Calculated properties

amorphous InGaZnO4, O atom (bonded to 2 In and 1 Zn; 2.80 Å from the defect) at an O vacancy holding one H (charge -1; as H on metal; the missing O was bonded to 1 In, 2 Ga and 1 Zn; nearest metals Ga at 1.5 Å, Zn at 1.7 Å, In at 2.4 Å, Ga at 2.5 Å and Ga at 2.9 Å)
functional: r²SCAN
remark: not checked against measurements; a learned potential made the glass; it may ionize in a larger cell; metals trap two of the electrons, and in HSE06 such forms are almost never as stable as charge +1; without the cell's charged background, about 0.2 eV higher per unit of positive charge; with the core hole its sign may differ
O 1s binding energy shift in the initial-state approximation, relative to the O mean in the pristine film: -0.57 eV
change in the atom's initial-state O 1s binding energy on introducing the defect: 0.06 eV

bare monoclinic ZrO2(001), etch step SF6(g) → F (on 2 Zr) + SF5 (on 1 O and 1 Zr) (SF6 breaking its S-F bond), 1.07 nm² cell
functional: r²SCAN+rVV10
remark: the surface is metastable, as it has a lower form
ZPE(TS) − ZPE(adsorbed state): -0.12 eV
ZPE correction to the transition-state energy (vs. separated reactants): -0.11 eV
zero-point correction to the adsorption energy before reaction: 0.02 eV
ZPE correction to the reaction energy (separated reactants → product): 0.01 eV

2H-MoSe<sub>2</sub>, gold interstitial
functional: r²SCAN+rVV10
Bader charge on Au for defect charge state q = +1: 0.04 e
Bader charge on Au for defect charge state q = 0: 0.08 e

amorphous In-Ga-Zn-O (In:Ga:Zn = 1:2:1), O atom (bonded to 3 In and 1 Ga at 1.84 to 2.34 Å), defect-free, quenched sample 6
functional: r²SCAN with semicore states
remark: such values missed their lab check; a learned potential made the glass
NQCC C_Q for ¹⁷O: 3.05 MHz

c-BN, chromium interstitial, neutral
functional: r²SCAN + T-matrix and Boltzmann transport
remark: this method missed its lab check; may not be converged in the phonon mesh; rough, as it's largely extrapolated to long waves; rough, as an atom is too loosely held to be harmonic
κ<sub>lat</sub>(300 K) at a defect concentration of 1×10²¹ cm⁻³: 27.0 W/mK

rutile SnO<sub>2</sub>, zinc-on-tin substitution, net spin 2 μB at charge 0 and 1 μB at charge -1
functional: DD-r²SCAN + one-dimensional multiphonon theory with HSE06 coupling
remark: the same atoms are lower as another defect; the carrier changes its orbital on the way; other routes probably dominate; depends on where the coupling is taken; such values missed their lab check badly, and real capture can be far faster
electron capture cross-section σ<sub>n</sub> at 300 K via direct multiphonon emission, defect charge q = 0 before capture: 1.3e-18 cm²

clean MgO(100) surface, recoil ejection of O from the surface, kick 50° from the outward normal at a random open azimuth to the O atom, which has 5 O-Mg bonds to the surface and is outermost, 1.41 nm² cell at 0 K, one trajectory after a recoil of 13.41 eV
functional: r²SCAN molecular dynamics
displacement of O along the outward surface normal after 6.56 fs: 0.53 Å
displacement of O along the outward surface normal after 13.24 fs: 1.05 Å
displacement of O along the outward surface normal after 19.88 fs: 1.56 Å
displacement of O along the outward surface normal after 26.22 fs: 2.01 Å
displacement of O along the outward surface normal after 34.51 fs: 2.52 Å
displacement of O along the outward surface normal after 43.84 fs: 3.02 Å

non-crystalline Ga-Zn oxide of metal composition Ga:Zn = 1:1, Zn atom (bonded to 4 O; 3.04 Å from the defect) at an O vacancy with one H 2.2 Å away (charge -1; as H on metal; the missing O was bonded to 2 Ga and 2 Zn; the metals nearest to the vacant site are Ga at 1.4 Å, Ga at 1.6 Å, Zn at 2.1 Å, Zn at 2.6 Å and Zn at 2.7 Å)
functional: r²SCAN
remark: such values missed their lab check; a learned potential made the glass; metals trap two of the electrons
QCC C_Q for Zn-67: 15.0 MHz
asymmetry parameter η of the electric field gradient tensor: 0.68

4H-SiC, boron-scandium pair (B<sub>Si</sub>–Sc<sub>Si</sub>), in its lowest form at each charge
functional: r²SCAN
remark: its two charges lie on unlike sites or axes; not checked against measurements
acceptor ionization energy (0/-1): 0.29 eV
pressure coefficient of ε(0/-1) − E<sub>V</sub>: 16 meV/GPa
d[E<sub>C</sub> − ε(0/-1)]/dP: -13 meV/GPa

non-crystalline In-Ga oxide of metal composition In:Ga = 3:1, O atom (bonded to 3 In at 2.05 to 2.15 Å), defect-free, quenched sample 7
functional: r²SCAN with semicore states
remark: such values missed their lab check; a learned potential made the glass
NQCC C_Q for ¹⁷O: 4.38 MHz

α-quartz SiO<sub>2</sub>(10-10) with 7.6 × 10¹⁴ vicinal silanols cm⁻², etch step (*O)3Si(OH) + HCl(g) → (*O)2SiCl(OH) + *OH (HCl breaking the Si-O back bond), 1.31 nm² cell
functional: rev-vdW-DF2//r²SCAN+rVV10
remark: not checked against measurements
E<sub>ads</sub> = E(surface + reactant) − E(surface) − E(reactant): -0.38 eV
product energy relative to the separated reactants: 1.08 eV
relative energy of the product at the best site found (separated reactants as zero): 0.38 eV

β-Si<sub>3</sub>N<sub>4</sub>(10-10) (4.5 NH<sub>2</sub>/nm², 4.5 NH/nm²), surface N atom (bonded to 3 H and Si; donating an H bond to F, donating an H bond to N; level with the adsorbate-free surface's top heavy atom) beside intact adsorbed WF6, coverage 0.76 per nm²
functional: HSE06 ΔSCF on r²SCAN+rVV10 geometries
remark: its lab check passed, but had no case like this; a bond of the surface opens
N 1s core ionization energy (relative to the vacuum level of the surface with no adsorbate, calibrated using one experimental peak): 404.71 eV
N 1s binding energy shift relative to the substrate peak: 3.31 eV

C adlayer on the Ir(100) surface, 1.19 nm² cell
functional: r²SCAN+rVV10//rev-vdW-DF2
remark: the surface itself rearranges; lies above a mixture of thinner and denser layers in rev-vdW-DF2; may be far too high, as forms that rebuild the surface were set aside
average formation energy per adsorbate at a coverage of 13.4 nm⁻², relative to gas-phase CH<sub>4</sub> and H<sub>2</sub>: 1.93 eV

gas-phase reaction ReF<sub>6</sub> + N<sub>2</sub>H<sub>4</sub> → Re(NH<sub>2</sub>NH)F<sub>5</sub> + HF
functional: ωB97M-V//ωB97X-D3(BJ)
Eckart tunnelling correction κ for the highest-energy TS at 100 °C: 1.7
Eckart tunnelling correction κ for the highest-energy TS at 200 °C: 1.4
Eckart tunnelling correction κ for the highest-energy TS at 300 °C: 1.3
Eckart tunnelling correction κ for the highest-energy TS at 400 °C: 1.2

gaseous Nb(NtBu)F2, name: (tert-butylimido)difluoroniobium
functional: G0W0@ωB97X-D3(BJ)//ωB97X-D3(BJ)
remark: not checked against measurements
E<sub>B</sub> of occupied level 1 (numbered from the HOMO, degenerate levels grouped): 8.2 eV
E<sub>B</sub> of occupied level 2 (numbered from the HOMO, degenerate levels grouped): 9.7 eV
E<sub>B</sub> of occupied level 3 (numbered from the HOMO, degenerate levels grouped): 10.2 eV
E<sub>B</sub> of occupied level 4 (numbered from the HOMO, degenerate levels grouped): 12.5 eV
E<sub>B</sub> of occupied level 5 (numbered from the HOMO, degenerate levels grouped): 12.6 eV
E<sub>B</sub> of occupied level 6 (numbered from the HOMO, degenerate levels grouped): 13.3 eV

CH<sub>2</sub>CHCH<sub>2</sub>O(ads) → CH<sub>2</sub>CHCHO(ads) + H(ads) on the Ni(111) surface
functional: optB88-vdW//rev-vdW-DF2
remark: not checked against measurements
reaction energy at infinite separation of the adsorbed species: -0.41 eV